Computed values

Compound; Space group; Case; Functional; Remark; Result
NiCdBi; F-43m, No. 216; (111) facet; the study of adsorption in HSE06 (starting from r2SCAN's structures); -; "ΔE_H* (HSE06) -0.307 eV; E_ads of CO (HSE06) -1.38 eV; difference in adsorption energy (H minus CO) at the HSE06 level 1.07 eV"
Nb5Te; Cmmm; (010) surface; the study of adsorption in HSE06 (starting from r2SCAN's structures); -; "ΔE_H* (HSE06) -0.99 eV; ΔE_N* (HSE06) -2.86 eV; HSE06 adsorption energy of H relative to that of N 1.86 eV"
Nb21S8; I4/m, No. 87; (110) facet; the study of adsorption in HSE06 (starting from r2SCAN's structures); -; ΔE_H* (HSE06) -1.38 eV
HfNi2B2; I4/mmm; (112) surface; the study of adsorption in HSE06 (starting from r2SCAN's structures); -; "ΔE_H* (HSE06) -0.79 eV; ΔE_S* (HSE06) -1.95 eV; HSE06 adsorption energy of H relative to that of S 1.16 eV"
Li3Ni4SbO8; P-1, No. 2; (1-12) facet, slab: large; the study of adsorption in HSE06 (starting from r2SCAN's structures); -; ΔE_H* (HSE06) 0.82 eV
CdAlSbS; I2_12_12_1, No. 24; (001) facet, slab: large; the study of adsorption in HSE06 (starting from r2SCAN's structures); -; ΔE_H* (HSE06) 0.67 eV
Cu3AsSe2S2; C2, No. 5; (101) facet; the study of adsorption in HSE06 (starting from r2SCAN's structures); -; "ΔE_H* (HSE06) -0.91 eV; ΔE_S* (HSE06) 0.35 eV; HSE06 adsorption energy of H relative to that of S -1.26 eV"
TiVTc2; Fm-3m; (110) surface; the study of adsorption in HSE06 (starting from r2SCAN's structures); -; "ΔE_H* (HSE06) -1.15 eV; E_ads of OH (HSE06) -1.911 eV; difference in adsorption energy (H minus OH) at the HSE06 level 0.76 eV"
ZrRuSi; P-62m, No. 189; (11-21) facet; the study of adsorption in HSE06 (starting from r2SCAN's structures); -; ΔE_H* (HSE06) -1.316 eV
SrInAlTe4; P4/nbm; (100) surface; the study of adsorption in HSE06 (starting from r2SCAN's structures); at this coverage; ΔE_H* (HSE06) 1.28 eV
Re2B3; P6_3/mmc, No. 194; (10-10) facet; the study of adsorption in HSE06 (starting from r2SCAN's structures); -; "ΔE_H* (HSE06) -1.032 eV; E_ads of CO (HSE06) -2.59 eV; difference in adsorption energy (H minus CO) at the HSE06 level 1.56 eV"
Pd3Ge; I4/mcm, No. 140; (101) facet; the study of adsorption in HSE06 (starting from r2SCAN's structures); -; "ΔE_H* (HSE06) -0.56 eV; ΔE_S* (HSE06) -0.639 eV; HSE06 adsorption energy of H relative to that of S 0.08 eV"